Simulation summary

HSE06 run on half-Heusler ZrIrAs [F-43m] finished: calculated band gap = 1.2 eV